Ti2NiB2 (P4/mbm)
functional: r2SCAN meta-GGA
titanium 3d occupation number per atom: 2.9
barycentre of the filled part of the Ti 3d band referenced to the Fermi energy: -2.36 eV
nickel 3d occupation number per atom: 8.6
barycentre of the filled part of the Ni 3d band referenced to the Fermi energy: -2.79 eV
boron 2p occupation number per atom: 2.7
barycentre of the filled part of the B 2p band referenced to the Fermi energy: -3.53 eV

rhombohedral K3Pd3P2 (R-3m)
functional: r2SCAN meta-GGA
intensity reflection coefficient at 450 nm: 15 %
intensity reflection coefficient at 550 nm: 32 %
intensity reflection coefficient at 633 nm: 33 %
intensity reflection coefficient at 650 nm: 35 %

orthorhombic Fr2LiMnO4 (Cmc2_1)
functional: r2SCAN+U
splitting between the top valence band and the next same-spin band: 0.15 eV

orthorhombic La6Fe2Au (Immm)
functional: r2SCAN meta-GGA
gold 5d occupation number per atom: 9.5
barycentre of the filled part of the Au 5d band referenced to the Fermi energy: -4.66 eV